First-principles data

Formula  Space group  Case  Method  Result
Al2Ga2BAs5  R3m  biaxially strained by +1.5% in the (10-10) plane, cell otherwise fixed  r2SCAN50  calculated band gap 2.96 eV
RuTiZrN3  P312  -  r²SCAN  density 7.414 g/cm³; mean distance to the nearest neighbour 2.167 Å; lattice constant a 5.158 Å; lattice constant c 5.486 Å; mean distance from the Ru site to its 6 nearest neighbours 2.208 Å